Simulation summary

* Y8C2Bi3Sb (space group Amm2): r²SCAN+SOC density of states N(E) averaged over approximately E_F ± 0.4 eV 0.683 states/eV per atom
* GeTe (space group P4/m), (110) surface, 13.8 Å film: HSE06 hybrid DFT calculated electronic band gap 0.22 eV [observed: bulk GeTe (R3m): optical gap = 0.8 eV (crystalline, approximate absorption edge, probably Burstein-shifted above the true gap)]
* SnGe6Si (space group P3m1), Bi substituting for Ge (site 8 of 12), 1 in 36: PET-OMAD-S (machine-learned potential) ΔE_sub 0.91 eV
* Mg7Sb (space group Fm-3m), Cd on the Mg site (next to 12 Mg), 1 of 28 replaced: PET-OMat-S (machine-learned potential) ΔE_sub -0.41 eV
* RhCs4O4 (100) (space group I4/m), 17.2 Å thin film: r2SCAN meta-GGA (remark: not the ground state) CBM depth below vacuum 0.99 eV
* Sn6CuAu2Ni3 (11-20) (space group P-31m), 3.5 Å thin film: HSE06 hybrid DFT calculated electronic band gap 0.00 eV
* In3GaSe4 (space group R3m), Zn substituting for In (site 2 of 3), 1 in 12: r²SCAN+D3(BJ) calculated widest band gap in the vicinity of the Fermi level 0.461 eV, calculated E_gap (HOMO-LUMO) 0.000 eV
* BiHfTe (space group R-3m): optB88-vdW density of states N(E) averaged over approximately E_F ± 0.2 eV 0.462 states/eV per atom
* FePt2Pd2Ni3 (space group P2/m): MACE-MPA-0 (machine-learned potential) formation energy -0.04 eV per atom
* Na2PdSe2 (space group Cmc21), (100) surface, 7.4 Å film: optB88-vdW CBM depth below vacuum 3.54 eV
* RhRuHf2 (110) (space group P4/mmm), 6.8 Å thin film: DFT-LDA WF 4.54 eV
* ordered Hf0.25Ti0.75Se2 (space group P1): DFT (PBEsol) mixing energy relative to HfSe2 and TiSe2 in the Pca21 structure 8.608 meV/atom